Calculated properties

SiHF insertion into H₃Si-PH₂
functional: MP2 (Psi4)
overall reaction energy: -195.95 kJ mol⁻¹

the insertion of Al(GeH3) into H3Si-GeH3
functional: CCSD(T) (Psi4, basis: cc-pV(T+d)Z)
overall reaction energy: -123.35 kJ mol⁻¹

Al(CH₃) insertion into H₃Si-PH₂
functional: MP2 (Psi4, basis: jun-cc-pV(Q+d)Z)
overall reaction energy: -148.47 kJ mol⁻¹

SiH₂ insertion into H₃Si-SiH₂Cl
functional: MP2 (Psi4, basis: jun-cc-pV(Q+d)Z)
overall reaction energy: -243.34 kJ mol⁻¹